[DFT-PBEsol] ZrVSe4 (#7), +1.6% biaxial strain parallel to (001): average DOS within approximately ±0.4 eV of the Fermi level = 0.388 states/eV per atom, degree of spin polarisation around EF = 72.71 %, largest single-site spin moment (m_max) = 1.264 μB, energy difference ΔE with respect to the unstrained lattice = 3.746 meV per atom, mean in-plane stress σ∥ (positive = tensile) = 1.744 GPa
[DFT-r2SCAN] ordered Ni2Ge0.5Si0.5 (#59), +1.6% axial strain in the [010] direction: average DOS within approximately ±0.4 eV of the Fermi level = 0.500 states/eV per atom, energy difference ΔE with respect to the unstrained lattice = 2.332 meV per atom, uniaxial tensile stress (negative in compression) = 4.163 GPa
[DFT-PBEsol] orthorhombic Ni4B3, -0.8% biaxial strain parallel to (010): average DOS within approximately ±0.4 eV of the Fermi level = 0.339 states/eV per atom, energy difference ΔE with respect to the unstrained lattice = 1.168 meV per atom, mean in-plane stress σ∥ (positive = tensile) = -2.759 GPa
[DFT-PBE] HgBa2Ca2Cu3O8 (P4/mmm), -1.5% biaxial strain in the (100) plane: average DOS within approximately ±0.4 eV of the Fermi level = 0.152 states/eV per atom
[LAK] HfPd4Te5Se5 (#156): average DOS within approximately ±0.4 eV of the Fermi level = 0.375 states/eV per atom
[DFT-PBE] RbYCr2O6 (#123), spin polarisation off: average DOS within approximately ±0.4 eV of the Fermi level = 0.637 states/eV per atom, total energy with respect to the ferromagnetically initialized calculation = 340.1 meV per Cr atom
[DFT-PBE] W2CrO9 (#123), lattice parameters set to W2MoO9 values: average DOS within approximately ±0.4 eV of the Fermi level = 0.387 states/eV per atom, largest single-site spin moment (m_max) = 0.000 μB
[PBE+D3(BJ)] VPt3Se8 (#10): average DOS within approximately ±0.4 eV of the Fermi level = 0.391 states/eV per atom, degree of spin polarisation around EF = 48.77 %, largest single-site spin moment (m_max) = 1.454 μB